DFT results

r²SCAN+rVV10 gives BaCaAu2Sb2 in P-3m1 an elastic constant (C11) of 138 GPa, an elastic constant (C12) of 58.1 GPa, an elastic constant (C13) of 26.6 GPa, an elastic constant (C33) of 65.1 GPa, an elastic constant (C44) of 27.7 GPa and an elastic constant (C14) of 8.7 GPa.

DFT-r2SCAN predicts that Ta2NiPt in P4mm has an elastic constant (C11) of 309 GPa, an elastic constant (C12) of 212 GPa, an elastic constant (C13) of 191 GPa, an elastic constant (C33) of 352 GPa, an elastic constant (C44) of 117 GPa and an elastic constant (C66) of 136 GPa.

DFT-r2SCAN gives Ta2SiC in P63/mmc an elastic constant (C11) of 326 GPa, an elastic constant (C12) of 162 GPa, an elastic constant (C13) of 197 GPa, an elastic constant (C33) of 386 GPa and an elastic constant (C44) of 215 GPa.

DFT-r2SCAN gives Cr3NiAs4 in P2/m an elastic constant (C46) of -0.7 GPa.

DFT-r2SCAN predicts that kyawthuite (BiSbO4) in C2/c has an elastic constant (C44) of 62.1 GPa, an elastic constant (C55) of 69.9 GPa, an elastic constant (C66) of 62.9 GPa, an elastic constant (C15) of -16.4 GPa, an elastic constant (C25) of -10.9 GPa and an elastic constant (C35) of -33.0 GPa.

DFT-r2SCAN gives La2Y3Ru2 in C2/m an elastic constant (C44) of 23.1 GPa, an elastic constant (C55) of 18.7 GPa, an elastic constant (C66) of 23.5 GPa, an elastic constant (C15) of 1.4 GPa, an elastic constant (C25) of -0.8 GPa and an elastic constant (C35) of 2.7 GPa.

r²SCAN+rVV10 gives CsCu2BrCl2 in P2_1/m an elastic constant (C44) of 12.5 GPa, an elastic constant (C55) of 6.3 GPa, an elastic constant (C66) of 14.2 GPa, an elastic constant (C15) of 2.5 GPa, an elastic constant (C25) of 0.8 GPa and an elastic constant (C35) of -0.7 GPa.

DFT-r2SCAN predicts that CoSi2 in Cmce has an elastic constant (C11) of 336 GPa, an elastic constant (C12) of 131 GPa, an elastic constant (C13) of 130 GPa, an elastic constant (C22) of 339 GPa, an elastic constant (C23) of 125 GPa and an elastic constant (C33) of 339 GPa.

DFT-r2SCAN predicts that RuSn in Pm-3m has an elastic constant (C11) of 336 GPa, an elastic constant (C12) of 120 GPa and an elastic constant (C44) of 51.5 GPa.

DFT-r2SCAN gives Ca3Ag2Au in P4/mmm an elastic constant (C11) of 63.6 GPa, an elastic constant (C12) of 36.3 GPa, an elastic constant (C13) of 34.9 GPa, an elastic constant (C33) of 62.3 GPa, an elastic constant (C44) of 19.2 GPa and an elastic constant (C66) of 20.0 GPa.

r²SCAN+rVV10 predicts that XeF4 in P2_1/c has an elastic constant (C11) of 27.5 GPa, an elastic constant (C12) of 15.1 GPa, an elastic constant (C13) of 11.7 GPa, an elastic constant (C22) of 28.7 GPa, an elastic constant (C23) of 15.4 GPa and an elastic constant (C33) of 23.2 GPa.

r²SCAN+rVV10 predicts that Mg3In2S6 in R3 has an elastic constant (C15) of -0.1 GPa.

DFT-r2SCAN predicts that ferroelectric LiTaO3 has an elastic constant (C11) of 241 GPa, an elastic constant (C12) of 53.4 GPa, an elastic constant (C13) of 84.5 GPa, an elastic constant (C33) of 284 GPa, an elastic constant (C44) of 95.3 GPa and an elastic constant (C14) of -7.5 GPa. Experimentally, it has a C11 of 233 GPa (298 K), a C12 of 47 GPa (trigonal, single crystal, constant electric field), a C13 of 81.2 GPa (single crystal, constant electric field), a C33 of 271 GPa (single crystal, 298 K, constant electric field) and a C44 of 96 GPa (single crystal, 298 K, constant electric field).

DFT-r2SCAN predicts that Sr2La2MgRuO8 in P-1 has an elastic constant (C24) of -16.8 GPa, an elastic constant (C25) of 7.0 GPa, an elastic constant (C26) of 3.2 GPa, an elastic constant (C34) of -9.8 GPa, an elastic constant (C35) of -4.3 GPa and an elastic constant (C36) of -6.7 GPa.

DFT-r2SCAN gives Hf4N3 in C2/m an elastic constant (C46) of 7.1 GPa.

DFT-r2SCAN gives MnCu5Al6 in Immm an elastic constant (C11) of 260 GPa, an elastic constant (C12) of 112 GPa, an elastic constant (C13) of 31.5 GPa, an elastic constant (C22) of 152 GPa, an elastic constant (C23) of 114 GPa and an elastic constant (C33) of 244 GPa.

DFT-r2SCAN predicts that LaAgSn in P6_3mc has an elastic constant (C11) of 130 GPa, an elastic constant (C12) of 55.4 GPa, an elastic constant (C13) of 44.6 GPa, an elastic constant (C33) of 74.3 GPa and an elastic constant (C44) of 45.2 GPa.

r²SCAN+rVV10 gives C2H6MnO6P2 in P-1 an elastic constant (C24) of -5.4 GPa, an elastic constant (C25) of -3.8 GPa, an elastic constant (C26) of -12.2 GPa, an elastic constant (C34) of -13.8 GPa, an elastic constant (C35) of -16.3 GPa and an elastic constant (C36) of 8.3 GPa.

DFT-r2SCAN predicts that Mg3Ga9Al2 in Immm has an elastic constant (C11) of 106 GPa, an elastic constant (C12) of 45.9 GPa, an elastic constant (C13) of 40.1 GPa, an elastic constant (C22) of 85.2 GPa, an elastic constant (C23) of 51.3 GPa and an elastic constant (C33) of 90.5 GPa.

DFT-r2SCAN gives PdCu3Al4 in P4/mmm an elastic constant (C11) of 173 GPa, an elastic constant (C12) of 119 GPa, an elastic constant (C13) of 130 GPa, an elastic constant (C33) of 196 GPa, an elastic constant (C44) of 109 GPa and an elastic constant (C66) of 62.5 GPa.

r²SCAN+rVV10 predicts that MgMnTe4 in P21/c has an elastic constant (C46) of 0.7 GPa.

r²SCAN+U gives Sr3CrSb2O9 in P-3m1 an elastic constant (C11) of 283 GPa, an elastic constant (C12) of 94.0 GPa, an elastic constant (C13) of 102 GPa, an elastic constant (C33) of 277 GPa, an elastic constant (C44) of 101 GPa and an elastic constant (C14) of -8.9 GPa.

DFT-r2SCAN gives Sc2Ni4ZnGe3 in P-4m2 an elastic constant (C11) of 194 GPa, an elastic constant (C12) of 87.5 GPa, an elastic constant (C13) of 128 GPa, an elastic constant (C33) of 190 GPa, an elastic constant (C44) of 50.6 GPa and an elastic constant (C66) of 44.2 GPa.

DFT-r2SCAN predicts that MgMnRh4Ga2 in P4/mmm has an elastic constant (C11) of 320 GPa, an elastic constant (C12) of 101 GPa, an elastic constant (C13) of 138 GPa, an elastic constant (C33) of 279 GPa, an elastic constant (C44) of 111 GPa and an elastic constant (C66) of 72.1 GPa.